First-principles data

When Pb on Si is measured, the Schottky barrier for electrons is 0.7 eV (thick diode, electrical measurements) and the Schottky barrier for holes is 0.55 eV (300 K, p-type). a Pb contact to Si(100) was studied in r2SCAN with HSE06 band edges, where its Schottky barrier height for electrons equals 0.781 eV and its Schottky barrier height for holes equals 0.338 eV. Within r2SCAN+rVV10, Ti2C(100) on top of SrS(100) (remark: this method failed a lab check: work of separation) is found to have a separation work of 0.964 J m-2. Within r2SCAN+rVV10 with HSE06 band edges, the CaF2(110)/DyCl3(010) heterointerface, lattice match 2 (remark: 4f levels left out) is found to have a valence band lineup (CaF2 measured from DyCl3) of -0.468 eV and a conduction band lineup (CaF2 measured from DyCl3) of 4.24 eV. Zr9O10 in C2 was studied in HSE06, where its calculated minimum vertical gap between the valence and conduction bands equals 0.78 eV. Within r2SCAN+rVV10, P63/mmc Zr3Al3C5(0001) on Pm-3m BaSnO3(100) is found to have a d_min (film–substrate) of 1.80 Å and an interface dipole potential of -0.433 eV. Within r2SCAN, B2 Ba1 F8 in Pnn2 is found to have an E_form of -3.4 eV atom⁻¹. Within r2SCAN+rVV10 with HSE06 band edges, a WS2/MoTe2 van der Waals heterostructure (remark: this method failed a lab check: barrier for holes) is found to have a valence band lineup (MoTe2 measured from WS2) of 0.738 eV. Within r2SCAN+rVV10 with HSE06 band edges, Fm-3m Yb(111) on P-6m2 GaSe(0001) (remark: this method failed a lab check: a barrier's change between two metals on one substrate) is found to have a Schottky barrier height for electrons of 0.503 eV and a Schottky barrier height for holes of 1.28 eV.